- Fm-3m Al(111) on Pnma Pt3Ge2(001): r²SCAN+rVV10 interface separation energy 2.47 J/m², shortest interfacial contact distance 2.40 angstrom, ΔΦ (Al relative to Pt3Ge2) -0.841 eV
- I4/mmm SnF4 (001)/P4/nmm LaSF (001) heterointerface: r²SCAN+rVV10 with HSE06 band edges barrier height for holes going from SnF4 to LaSF -5.28 eV, barrier height for electrons going from LaSF to SnF4 -2.09 eV